Crystal & System & Method & Remark & Result \\
\hline
Si(OEt)4 adsorbed on bare TiN(100) & coverage 0.86 × 10¹⁴ cm⁻², molecular state & r²SCAN+rVV10 & - & shortest bond from adsorbate O to surface Ti 2.10 Å; shortest bond from adsorbate Si to surface N 1.82 Å; largest change in Si-O bond length on adsorption 0.160 Å; largest change in C-O bond length on adsorption -0.018 Å \\
H2O adsorbed on bare TiC(100) & coverage 0.82 per nm², intact & vdW-DF2 & - & shortest bond from adsorbate O to surface Ti 2.38 Å \\
HCHO adsorbed on bare C54-TiSi2(001) & coverage 0.64 per nm², intact & r²SCAN+rVV10 & the thin slab distorts; the surface is metastable, as it has a lower form & shortest bond from adsorbate O to surface Ti 2.24 Å; shortest bond from adsorbate C to surface Si 1.96 Å; shortest bond from adsorbate O to surface Si 1.80 Å; largest change in C-O bond length on adsorption 0.246 Å; largest change in C-H bond length on adsorption -0.015 Å \\
Si(OEt)4 adsorbed on bare anatase TiO2(101) & coverage 0.52 × 10¹⁴ cm⁻², molecular state & r²SCAN+rVV10 & at best metastable, as a reacted form is lower in r2SCAN+rVV10 & shortest bond from adsorbate O to surface Ti 2.31 Å; largest change in C-O bond length on adsorption 0.056 Å; largest change in Si-O bond length on adsorption 0.047 Å \\
methanol/Ti(0001) adsorption system with a clean substrate surface & coverage 0.84 × 10¹⁴ cm⁻², molecular state & r²SCAN+rVV10 & the slab's magnetism is unchecked; the slab's magnetism is probably much exaggerated; at best metastable, as a reacted form is lower in r2SCAN+rVV10 & shortest bond from adsorbate O to surface Ti 2.31 Å; largest change in C-O bond length on adsorption 0.042 Å; largest change in O-H bond length on adsorption 0.017 Å; largest change in C-H bond length on adsorption -0.006 Å \\